Computed values

r2SCAN+rVV10 predicts that an O atom (in CO2; bonded to C, and to Si of the surface; accepting an H bond from O) of reacted CO2 (turned into C2H3O2 (with CH3 from the slab, on Si)) on α-cristobalite SiO2(101) with 2.4 OSiMe3 and 2.4 OH per nm² (coverage 0.61 per nm²) (remark: one of several forms of this termination; other products may be lower) has an O–C bond length of 1.36 Å, a length of the O-Si bond to the substrate of 1.71 Å, a H-to-acceptor distance in the hydrogen bond received from oxygen of 1.79 Å and a height above the topmost non-hydrogen atom of the adsorbate-free surface of -1.4 Å.
r2SCAN+rVV10 gives an O atom (bonded to C; one of 4 alike) of intact adsorbed Cr(CO)6 on bare Si(100), with buckled dimers (p(2×2)) (coverage 0.85 per nm²) an O–C bond length of 1.14 Å and a height above the topmost non-hydrogen atom of the adsorbate-free surface of 4.1 Å.
r2SCAN+rVV10 predicts that an O atom (bonded to C and Hf; accepting an H bond from N; one of 3 alike) of intact adsorbed Hf(OMe)4 on a-Si3N4 surface at coverages of 4.3 nm⁻² for NH2 and 4.3 nm⁻² for NH (coverage = 0.86/nm2) (remark: one small patch, and a learned potential made the glass; the surface is metastable, as it has a lower form) has an O–C bond length of 1.39 Å, an O–Hf bond length of 1.98 Å, a H-to-acceptor distance in the hydrogen bond received from nitrogen of 2.14 Å and a height above the topmost non-hydrogen atom of the adsorbate-free surface of 0.9 Å.
r2SCAN+rVV10 predicts that an O atom (in CO2; bonded to C, and to In of the surface) of reacted CO2 (turned into CHO3 (with OH from the slab, on In and Zn)) on amorphous InGaZnO4 with 6.9 OH per nm² (coverage 0.86 per nm²) (remark: one small patch, and a learned potential made the glass; the surface is metastable, as it has a lower form; other products may be lower) has an O–C bond length of 1.27 Å, a length of the O-In bond to the substrate of 2.14 Å and a height above the topmost non-hydrogen atom of the adsorbate-free surface of 0.3 Å.